{"compound": "the aqueous cleavage of the Si-O bond of Si(OH)2(O⁻)-OSiH3 (a cluster model of SiO2 in an alkali) by F⁻", "system": "3 further explicit waters, etchant at 1 mol/L, associative path", "method": "DLPNO-CCSD(T)/CBS//B3LYP-D4 plus ωB97M-V/SMD solvation", "remark": "this method missed its lab check; continuum solvation is poor at so high a charge", "Gibbs free energy of the reactant complex relative to the separated reactants at 25 °C [kJ/mol]": 20.6, "ΔG_TS1 relative to the sum of the isolated reactants (Si–F bond making, T = 25 °C) [kJ/mol]": 65.2, "free energy ΔG of the reaction intermediate referenced to infinitely separated reactants (adduct, 25 °C) [kJ/mol]": 55.5, "Gibbs free energy change ΔG on going from the separated reactants to the second TS (Si–O scission) at 25 °C [kJ/mol]": 62.2, "relative Gibbs energy of the post-reaction complex (25 °C, separated reactants as zero) [kJ/mol]": 27.4}
{"compound": "gas-phase ion-pair formation e⁻ + CoCl2(NCMe) → CoCl2⁻ + MeCN⁺ + e⁻", "system": "NCMe: acetonitrile", "method": "ωB97M-V//ωB97X-D3(BJ)", "remark": "not checked against measurements", "thermochemical threshold Eth(0 K) [eV]": 10.18}
{"compound": "the reaction SiF2I* → SiFI* + F* on Si-terminated CoSi2(111)", "method": "rev-vdW-DF2", "remark": "this method missed its lab check", "activation energy from the adsorbed reactant [eV]": 0.54}
{"compound": "vacant O site in amorphous In–Ga oxide (In:Ga = 3:1)", "system": "sample #4, 180 atoms", "method": "HSE06 + transition-state theory with r²SCAN prefactors", "remark": "a learned potential made the glass; not checked against measurements; the highest saddle's energy is only estimated; corrected for the glass's own relaxation; a lower path may be missing", "effective activation energy of defect diffusion, charge state +2, 100 to 400 °C [eV]": 1.10, "base-10 logarithm of the diffusivity prefactor D0 in cm²/s in the +2 charge state, 100–400 °C": -2.0}
{"compound": "OH-terminated m-HfO₂(-111) (terminal OH: 2.3 nm⁻², bridging OH: 2.3 nm⁻²)", "system": "O atom (bonded to C and Hf; accepting an H bond from O) of intact adsorbed Hf(OMe)4, 0.76 nm⁻² coverage", "method": "PBEsol ΔSCF on r²SCAN+rVV10 geometries", "remark": "not checked against measurements; a bond of the surface opens", "change in oxygen 1s binding energy from that of oxygen bonded to carbon and hafnium in hafnium(IV) methoxide vapour [eV]": -0.87}
{"compound": "SiO⁺ + F + 2e⁻ channel in electron ionization of gaseous SiOF", "method": "r²SCAN-D4//ωB97X-D3(BJ)", "remark": "not checked against measurements", "thermochemical threshold Eth(0 K) [eV]": 15.23}
{"compound": "wurtzite aluminium nitride", "system": "substitutional boron on the aluminum site (BAl), charge +1, spin 1/2, about Cs symmetry, nucleus: Al with 4 N at 1.86 to 1.88 Å, 1.88 Å from the atom with the most spin, mean of 2 alike", "method": "HSE06", "remark": "the isotropic part lacks core polarization", "smallest-magnitude principal value of the ²⁷Al hyperfine tensor [MHz]": -25.6, "principal ²⁷Al hyperfine coupling of second-largest magnitude [MHz]": -29.0, "largest-magnitude principal value of the ²⁷Al hyperfine tensor [MHz]": -29.7}
{"compound": "Si–Ge bond-breaking reaction of the SiGe model cluster SiH₂(GeH₃)-GeH₃ with HF and AcOH in water", "system": "3 additional explicit water molecules, 1 M preassociated etchant, associative pathway", "method": "B3LYP-D4/C-PCM", "remark": "this method missed its lab check; ωB97M-V's barriers for Ge and SiGe are far above those from measured etch rates", "Gibbs free energy increase at 25 °C between the two points that define the ωB97M-V barrier [kJ/mol]": 108.3}